Calculated properties

According to r²SCAN+rVV10, atomic Cl adsorbed on bare tetragonal SrTiO3(001), TiO2-ended (coverage 0.83 per nm²) (remark: a self-trapped state could be lower; the gap nearly closes, so it's sensitive to the cell and method; the real surface's reconstruction is left out) has an adsorbate net charge from Bader analysis of -0.61 e, a VL shift upon adsorption of 0.75 eV and an absolute value of the Hirshfeld magnetic moment on the adsorbate of 0.00 μB.
According to DFT (LDA), cubic zinc-blende AlN with 4.17% of the cations substituted by Mg and 4.17% by Ti (stress-free, one quasi-random Al44Mg2Ti2N48 cell) (remark: the same calculation in HSE06 missed its lab check) has a computed Eg (counting any defect levels) of 2.13 eV.
According to HSE06 on r²SCAN geometries, a Zn atom (bonded to 4 O at 1.93 to 2.02 Å) (the lower in coupling of 2 such) in underdense amorphous InGaZnO4 of density 5.24 g/cm³ (defect-free, quenched sample 8) (remark: such values missed their lab check; a learned potential made the glass) has a C_Q (e²qQ/h) of ⁶⁷Zn of -23.2 MHz.
At the BEEF-vdW on rescaled rev-vdW-DF2 geometries level, Ru in place of one Sc atom 4.9 Å below the Al/Sc-terminated Al3Sc(111) surface (remark: the same calculation in rev-vdW-DF2 missed its lab check on pure metals) shows an E_sub (Ru replacing Sc, solid Ru and Sc as references) of 1.41 eV.